DFT results

Formula  Symmetry  System  Functional  Result
Sn₂GeN₄  Imma, No. 74  -  r2SCAN  cell volume per atom 12.1 Å3/atom
Nb₂W₂S₃Se₅  Pm, No. 6  -  rev-vdW-DF2  DOS within ~0.4 eV of E_F 0.438 states/eV per atom
SrCa2Mg3O6  C2/m  -  HSE06  calculated bandgap 5.47 eV
hafnium chromium aluminum carbide HfCrAlC  P6̄m2, No. 187  -  PBEsol  DOS within ~0.4 eV of E_F 0.636 states/eV per atom; spin polarization near E_F 17.89 %; maximum local spin moment 1.161 μB
TiTa₆W intermetallic  Pm3̄, No. 200  Zr_W, sublattice concentration 1/4  r2SCAN+SOC  DOS within ~0.4 eV of E_F 0.942 states/eV per atom
rhodium nickel selenide RhNi₃Se₈  P3̄m1, No. 164  neutral Se_Ni, supercell of 36 atoms  HSE06+D3(BJ)  DOS within ~0.4 eV of E_F 0.234 states/eV per atom
GaAl₄As₂Sb₃  P1, No. 1  neutral Oᵢ, supercell of 40 atoms  r2SCAN  calculated largest spacing between adjacent energy levels near the Fermi level 0.866 eV; calculated occupied-unoccupied gap 0.000 eV
tantalum gallium silicide Ta₅GaSi₂  I4/mcm, No. 140  -  SCAN+rVV10  DOS within ~0.4 eV of E_F 0.264 states/eV per atom